Computed values

We ran BLYP on Ag5Ge (space group C2/m, No. 12) and found that its enthalpy of formation is 0.10 eV per atom.